| Crystal | Space group | Functional | Average bond length from Ru to its 12 closest atoms [Å] |
|---|---|---|---|
| HfNi5RuZn | No. 38 | DFT-r2SCAN | 2.599 |
| RuRh3Co5 | No. 42 | DFT-r2SCAN | 2.618 |
| CoRu2PtNi3 | No. 44 | DFT-r2SCAN | 2.604 |
| W2Mo2RuRhCo10 | Imm2 | DFT-PBEsol | 2.549 |
| RuIrCo2Zn12 | Fmm2 | DFT-r2SCAN | 2.648 |